Calculations on the band of the O-H stretch of weakly hydrogen-bonded OH bonded to Si (the lower in wavenumber of 2 such; one mode per cell) at the reacting site after the step O-MoOCl3* + H2O → O-MoOCl2(OH)* + HCl (earlier: MoOCl4 binds at O-H and loses Cl as HCl) on α-cristobalite SiO2(101) surface with 4.9 single silanol groups per nm² (1.6 nm² cell) with rev-vdW-DF2 (remark: the product may have lower forms) yield an average length of the stretching bonds of 0.980 Å. With r2SCAN+rVV10, we obtain for the band of the symmetric Ru-C stretch of CH bonded to two C and Ru (2 modes per cell) at the reacting site after the step RuCp2 → Ru(C5H5)* + C5H5* on pristine Ru(0001) slab (1.0 nm² cell) (remark: the product may have lower forms) an average length of the stretching bonds of 2.275 Å, a longitudinal Cartesian force constant between the bonded atoms of 3.0 eV/Å² and a contribution of the assigned motion to the band of 60 %. With rev-vdW-DF2, we obtain for the band of the N-H stretch of hydrogen-bonded NH2 bonded to Si (the lower in wavenumber of 2 such; one mode per cell) at the reacting site before the step N-H* + N-Hf(NH2)3* → (N)2Hf(NH2)2* + NH3 (earlier: HfCl4 binds at N-H and loses Cl as HCl, then NH3 replaces the grafted group's Cl with NH2, releasing HCl (three times)) on (0001) face of beta-Si3N4 carrying 6.0 NH2 sites and 6.0 NH sites per nm² (1.5 nm² cell) an average length of the stretching bonds of 1.037 Å. With rev-vdW-DF2, we obtain for the band of the Si-H stretch of SiH bonded to two Cl and Ge (one mode per cell) at the reacting site after the step SiHCl3(g) → SiHCl2* + Cl* (at two bonded surface atoms (bare Ge and bare Ge)) on otherwise H-saturated Si(110) surface (1.3 nm² cell) (remark: the product may have lower forms) an average length of the stretching bonds of 1.486 Å. With r2SCAN+rVV10, we obtain for the band of the Hf-O stretch of OH bonded to Hf (mixed with the torsion of OH bonded to Hf; 3 modes per cell) at the reacting site before the step O-H* + HfI4 → O-HfI3* + HI on hydroxylated m-HfO2(-111) (2.3 terminal OH and 2.3 μ-OH per nm²) (1.3 nm² cell) an average length of the stretching bonds of 2.037 Å and a longitudinal Cartesian force constant between the bonded atoms of 12.6 eV/Å². Calculations on the band of the symmetric C-H stretch of CH3 bonded to Si (3 modes per cell) at the reacting site after the step SiMe3(NMe2) → SiMe3* + NMe2* on Mo(110), with half a layer of O in threefold hollows (2×1) (1.1 nm² cell) with r2SCAN+rVV10 (remark: the product may have lower forms) yield an average length of the stretching bonds of 1.095 Å and a longitudinal Cartesian force constant between the bonded atoms of 30.0 eV/Å². With r2SCAN+rVV10, we obtain for the band of the Ga-O stretch of OH bonded to Ga (the lower in wavenumber of 2 such; one mode per cell) at the reacting site before the step O-H* + O-AlCl2* → (O)2AlCl* + HCl (earlier: AlCl3 monomer binds at O-H and loses Cl as HCl) on OH-terminated amorphous InGaZnO4 (6.9 OH nm⁻²) (1.2 nm² cell) (remark: one small patch, and a learned potential made the glass; other bonds also changed, which the equation doesn't show) an average length of the stretching bonds of 1.818 Å and a longitudinal Cartesian force constant between the bonded atoms of 16.8 eV/Å². With r2SCAN+rVV10, we obtain for the band of the symmetric C-H stretch of CH3 bonded to Si (3 modes per cell) at the reacting site after the step SiMe3(NMe2) → SiMe3* + NMe2* on adsorbate-free InP(110) (1.5 nm² cell) (remark: the product may have lower forms) an average length of the stretching bonds of 1.095 Å and a longitudinal Cartesian force constant between the bonded atoms of 29.7 eV/Å². Calculations on the band of the Al-N stretch of NH2 bonded to Al (mixed with the rock of NH2 bonded to Al; motion of the slab's own bonds; 4 modes per cell) at the reacting site before the step N-H* + Hf(NEtMe)4 → N-Hf(NEtMe)3* + HNEtMe on AlN(10-10), with one NH2 on each top Al and one H on each top N (0.9 nm² cell) with r2SCAN+rVV10 yield an average length of the stretching bonds of 1.829 Å, a longitudinal Cartesian force constant between the bonded atoms of 15.4 eV/Å² and a contribution of the assigned motion to the band of 61 %. With r2SCAN+rVV10, we obtain for the band of the Si-O stretch of O bonded to Hf and Si (one mode per cell) at the reacting site after the step O-H* + Hf(NMe2)4 → O-Hf(NMe2)3* + HNMe2 on (0001)-oriented SiC (4H polytype) with one OH bonded to each uppermost silicon atom (1.0 nm² cell) (remark: an idealized termination; the product may have lower forms) an average length of the stretching bonds of 1.609 Å, a longitudinal Cartesian force constant between the bonded atoms of 28.3 eV/Å² and a contribution of the assigned motion to the band of 59 %. Calculations on the band of the symmetric Hf-O stretch of O bonded to Hf and two Zr (mixed with the skeletal bend at Zr bonded to seven O; one mode per cell) at the reacting site after the step HfCl3* → HfCl2* + Cl* (earlier: HfCl4 dissociates at its bond to Cl) on bare (-111) surface of monoclinic ZrO2 (1.3 nm² cell) with rev-vdW-DF2 (remark: the product may have lower forms) yield an average length of the stretching bonds of 2.012 Å. With r2SCAN+rVV10, we obtain for the band of the symmetric Si-H stretch of SiH2 bonded to two Si (one mode per cell) at the reacting site after the step Si2H6(g) → Si2H5* + H* (at the two atoms of one dimer (bare Si and bare Si)) on 2×1 reconstruction of clean Si0.5Ge0.5(001) (2.5 nm² cell) (remark: the product may have lower forms) an average length of the stretching bonds of 1.489 Å and a longitudinal Cartesian force constant between the bonded atoms of 16.4 eV/Å².